1. 3C-carborundum in F-43m, #216, point defect O<sub>C</sub>, 3C polytype, charge +1, spin 1/2, about Td symmetry, nucleus: Si with 4 C at 1.88 to 1.92 Å, 2.99 Å from the atom with the most spin, mean of 12 alike: HSE06 hybrid DFT (remark: the cell is far too small for this state; the isotropic part lacks core polarization) ²⁹Si principal hyperfine coupling constant (smallest in magnitude) -0.50 MHz, middle principal silicon-29 HFC value by magnitude -0.58 MHz, ²⁹Si A-tensor eigenvalue of greatest magnitude -1.68 MHz
2. the second transition state in the aqueous cleavage of the Ge-Si bond of Ge(SiH3)F2-SiH3 (a cluster model of SiGe) by HF2⁻, 3 further explicit waters, etchant at 1 mol/L, associative path; at this point: Ge-F forms, Ge-O breaks and H transfer: B3LYP-D4/C-PCM distance between the central Ge and the leaving Si 2.399 angstrom, modulus of the imaginary frequency ω<sub>i</sub> 40 1/cm, d(Ge–F) of the forming bond 3.110 angstrom, angle of the bond being formed to the leaving-group bond 70 deg
3. elementary step CHNH* + * → CNH* + H* on TaSi<sub>2</sub>(10-12) with Si termination: harmonic transition-state theory on optB88-vdW//rev-vdW-DF2 (remark: the same calculation in rev-vdW-DF2 missed its lab check on barriers; the surface itself rearranges) log₁₀ of the forward rate constant k<sub>f</sub> (s⁻¹) at 200 °C 3.0, log₁₀ of the forward rate constant k<sub>f</sub> (s⁻¹) at 300 °C 4.9, log₁₀ of the forward rate constant k<sub>f</sub> (s⁻¹) at 400 °C 6.2, log10(k<sub>rev</sub>/s⁻¹) at 300 °C, per site at unit coverages 4.6
4. wurtzite aluminium nitride in P6<sub>3</sub>mc, #186, point defect N<sub>Al</sub>, charge -3, spin 1/2, about C1 symmetry, nucleus: Al with 4 N at 1.81 to 1.90 Å, 2.89 Å from the atom with the most spin: PBEsol on HSE06 geometries ∫(ρ↑ − ρ↓) dV over the atom's Voronoi cell 0.021 electrons
5. hydroxylated monoclinic HfO2(-111), with 2.3 terminal OH and 2.3 bridging OH per nm², Ta atom (bonded to 5 Cl, and to O of the surface) of intact adsorbed TaCl5, coverage 0.76 per nm²: PBEsol ΔSCF on r²SCAN+rVV10 geometries (remark: not checked against measurements; a bond of the surface opens; less sure, as electrons probably drifted into a level that the hole pulls down; less sure for a transition metal in a compound) Ta 4f7/2 XPS peak shift in binding energy, referenced to Ta with 5 bonded Cl neighbours in TaCl<sub>5</sub> vapour -1.96 eV
6. rutile GeO2 in P42/mnm, N on O's site, neutral, 1 unpaired electron: r2SCAN meta-GGA N displacement from the ideal lattice site 0.02 angstrom
7. Mo adatom on free-standing DV-graphene: RPBE on r²SCAN+rVV10 geometries (remark: the same calculation in r2SCAN+rVV10 missed its lab check) binding energy at the global-minimum site with respect to the free atom, positive if bound 5.63 eV, saddle-point energy for passing through, measured from the free-atom limit -3.77 eV, ΔE<sub>min</sub> (ref. adatom on pristine sheet) -5.81 eV, saddle-point energy for permeation through the sheet, relative to an adatom on the pristine sheet -3.94 eV
8. Si dangling bond (backed by three O) near the interface of SiO2 on Si(001) under 1.5% biaxial tension, 3.6 Å into the amorphous SiO2 from interface 2, total charge 0, reaction: Si• + H2 → Si-H + H: r²SCAN + harmonic transition-state theory (remark: one path at one site in one model; only H's modes are counted; no tunnelling; the same calculation in HSE06 missed its lab check) H/D KIE for the forward step at 125 °C 5.1, H/D KIE for the forward step at 400 °C 3.0, k<sub>H</sub>/k<sub>D</sub> for the reverse reaction at 125 °C 2.3, k<sub>H</sub>/k<sub>D</sub> for the reverse reaction at 400 °C 1.8
9. gas-phase dissociative electron attachment e⁻ + GaH2(OtBu) → GaH2 + OtBu⁻: PBE0-D3(BJ)//ωB97X-D3(BJ) (remark: not checked against measurements) thermodynamic energy threshold E<sub>thr</sub> at 0 K 2.22 eV
10. hexagonal boron nitride, point defect Si<sub>N</sub>, optimal growth conditions for doping, Si at 0 eV and N at -2.75 eV on a chemical-potential scale where the pure elements are 0: r²SCAN+rVV10 with HSE06 band edges (remark: not converged with the cell's size; not checked against measurements) defect formation energy of the +1 charge state for E<sub>F</sub> at the valence band edge 4.47 eV, defect formation energy of the -1 charge state for E<sub>F</sub> at the valence band edge 9.48 eV, defect formation energy of the -2 charge state for E<sub>F</sub> at the valence band edge 15.04 eV
11. vapor-phase ligand metathesis of In(CH<sub>3</sub>)<sub>3</sub> with BH<sub>3</sub> giving InH(CH<sub>3</sub>)<sub>2</sub> and BH<sub>2</sub>CH<sub>3</sub>: collision theory for hard spheres 5 Å across (remark: not checked against measurements; no saddle was found, and the real rate may be far lower) log10 of an upper bound on the high-pressure-limit rate coefficient in cm³ molecule⁻¹ s⁻¹ at 100 °C -9.2, log10 of an upper bound on the high-pressure-limit rate coefficient in cm³ molecule⁻¹ s⁻¹ at 200 °C -9.2, log10 of an upper bound on the high-pressure-limit rate coefficient in cm³ molecule⁻¹ s⁻¹ at 300 °C -9.1, log10 of an upper bound on the high-pressure-limit rate coefficient in cm³ molecule⁻¹ s⁻¹ at 400 °C -9.1
12. amorphous indium gallium oxide with an atomic In:Ga ratio of 1:2, In atom (bonded to 6 O; 3.86 Å from the defect) at interstitial H (charge -1; as H on metal; nearest metals Ga at 1.5 Å, Ga at 2.2 Å, Ga at 2.8 Å, Ga at 3.1 Å and Ga at 3.7 Å): LAK on r²SCAN geometries (remark: such values missed their lab check, which had only other elements; a learned potential made the glass; usually not the lowest form at this charge; includes a lasting rearrangement of the glass) C_Q(¹¹⁵In) 61 MHz
13. AlMo<sub>3</sub> in Pm-3n, #223, randomly placed Al atoms on Mo sites, 6.2 defects per 100 lattice sites, i.e. 8% of the Mo sublattice: GGA-PBEsol r.m.s. atomic displacement √⟨u²⟩ relative to the lattice sites 0.03 angstrom, largest principal strain against the perfect crystal at equal volume (in any cell, uncertain by up to 2 points) 0.2 %
14. Si-H cleavage by HF(aq) in SiF<sub>3</sub>-H, 3 additional explicit water molecules, 1 M etchant, associative mechanism: ωB97M-V/SMD//B3LYP-D4 (remark: this method missed its lab check) electronic energy of the reactant complex relative to the isolated reactants -16.6 kJ mol⁻¹, electronic energy ΔE of transition state 1 (2 hydrogen transfers and Si–F bond formation) referenced to the free reactants -17.8 kJ mol⁻¹, electronic energy of adduct IM1 with respect to the separated reactants -58.6 kJ mol⁻¹, electronic energy change from the separated reactants to the second transition state, in which a new Si–O bond is formed -28.8 kJ mol⁻¹, E<sub>el</sub>(INT2, adduct) − E<sub>el</sub>(separated reactants) -42.2 kJ mol⁻¹, electronic energy of the third transition state relative to the separated reactants (Si-H breaks and H transfer) -12.6 kJ/mol
15. wurtzite ZnO in P63mc, N on O's site next to interstitial Zn, charge +2, spin 1/2, about C1 symmetry, nucleus: Zn with 3 O at 1.85 to 2.20 Å, 1 N at 1.97 Å and 2 Zn at 2.48 to 2.67 Å, 1.97 Å from the atom with the most spin: DD-PBE0 on HSE06 geometries (remark: the isotropic part lacks core polarization) ⁶⁷Zn Fermi contact parameter a -22.0 MHz, axial component (A∥ − A<sub>iso</sub>)/2 of the ⁶⁷Zn hyperfine tensor -1.82 MHz
16. zinc-blende GeSi in F-43m, #216, point defect Cu<sub>Ge</sub>, modeled as ordered, charge state q = -1: r2SCAN meta-GGA (remark: rough, as its electronic state depends on the k-points; sensitive to a small gap between the defect's levels) on-site spring constant k<sub>min</sub> of copper in the most compliant direction 7.0 eV/Å², on-site force constant of Cu along the intermediate principal axis 10.3 eV/Å², largest eigenvalue of the on-site force-constant matrix of Cu 10.6 eV/Å²
17. Al<sub>2</sub>O<sub>3</sub> (amorphous, 7.2 surface OH per nm²), F atom (in HF, which has no bond to the surface; bonded to H; donating an H bond to O) of reacted SF4 (split into F2OS (with O from the slab, with no bond to the surface), HF (with H from the slab, with no bond to the surface) and F (on Al)), 0.90 nm⁻² coverage: r²SCAN ΔSCF on r²SCAN+rVV10 geometries (remark: its lab check passed, but had no case like this; one small patch, and a learned potential made the glass; the surface is metastable, as it has a lower form; other products may be lower) F 1s core-level binding energy (CLBE, from the surface's pre-adsorption vacuum level, aligned to one measured peak) 690.70 eV
18. amorphous 5:1:3 indium-gallium-zinc oxide, Ga atom (neighbours O at 1.79, 1.84 and 1.84 Å; nearest metal In at 3.01 Å; 2.13 Å from the defect) with the most spin in its sphere at an O vacancy (charge +1; the missing O was bonded to 2 In, 1 Ga and 1 Zn; nearest metals Ga at 2.1 Å, In at 2.2 Å, In at 2.5 Å, Zn at 2.5 Å and In at 3.5 Å): HSE06 on r²SCAN geometries (remark: not checked against measurements; a learned potential made the glass; the structure isn't a minimum in HSE06; it may ionize in a larger cell; this method's Ga and In couplings were 30 to 70% too small in two measured radicals; the isotropic part lacks core polarization; this form is never the stable one in HSE06) ⁶⁹Ga isotropic hyperfine coupling constant 579 MHz, smallest-magnitude principal value of the ⁶⁹Ga hyperfine tensor 545 MHz, intermediate-magnitude principal value of the ⁶⁹Ga hyperfine tensor 547 MHz, principal ⁶⁹Ga hyperfine coupling constant of largest magnitude 646 MHz
19. Si(100)-(2×1) surface with one OH and one H per dimer and all OH groups aligned on one side of the row, reaction Si-H* + MoO2Cl2 → Si-(MoO2Cl2·H)*, 1.18 nm² supercell: optB88-vdW//r²SCAN+rVV10 (remark: not checked against measurements) adsorbed-product state energy with respect to the isolated reactants -0.85 eV
20. a Si dangling bond (backed by two Si and one O) near the interface of SiO2 on Si0.75Ge0.25(001) strained to Si, 0.7 Å into the Si0.75Ge0.25 from interface 2, total charge -1, reaction: Si-H → H in one of that atom's back bonds: r²SCAN + transition-state theory with a kT/h prefactor (remark: one path at one site in one model; a carrier stays in the bands, so the reacting atoms have another charge; the same calculation in HSE06 missed its lab check) log10 k<sub>f</sub> (k<sub>f</sub> in s⁻¹, ZPE-corrected) at 125 °C -9.9, log10 k<sub>f</sub> (k<sub>f</sub> in s⁻¹, ZPE-corrected) at 400 °C -0.4
21. β-Ga2O3 (C2/m) with Nb on 8.33% of the Ga sites (3.2×10²¹ cm⁻³), periodic array of neutral dopants, site beside 6 O, at the undoped r2SCAN lattice, site symmetry m, no spin-orbit coupling: r2SCAN meta-GGA (remark: not checked against measurements) calculated E<sub>C</sub> − E<sub>V</sub> of the undoped host 2.965 eV
22. reaction Ti(C<sub>2</sub>H<sub>4</sub>)(CH<sub>3</sub>)Cl<sub>2</sub>* → Ti(CH<sub>3</sub>)Cl<sub>2</sub>* + C<sub>2</sub>H<sub>4</sub>* on Al-terminated γ-TiAl(110): rev-vdW-DF2 (remark: this method missed its lab check) activation energy (E<sub>a</sub>) relative to the adsorbed reactant state 0.62 eV
23. the reaction HCl* → Cl* + H* on Si-terminated MnP-type RhSi(011) (axes b < a < c): r²SCAN+rVV10//rev-vdW-DF2 (remark: the same calculation in rev-vdW-DF2 missed its lab check) activation energy (E<sub>a</sub>) relative to the adsorbed reactant state 0.11 eV, E<sub>a</sub>,app (from the gas-phase reactant) -0.26 eV
24. cubic ceric oxide, point defect Ga<sub>Ce</sub>: HSE06 hybrid DFT (remark: r2SCAN misplaces the host's 4f levels; the host's gap may be too narrow; not checked against measurements) (2+/3+) defect level above the top of the valence band 0.90 eV, (2+/3+) defect level below the bottom of the conduction band 2.72 eV, (1+/2+) defect level above the top of the valence band 1.26 eV, (1+/2+) defect level below the bottom of the conduction band 2.37 eV, (1-/1+) defect level above the top of the valence band 1.69 eV, (1-/1+) defect level below the bottom of the conduction band 1.94 eV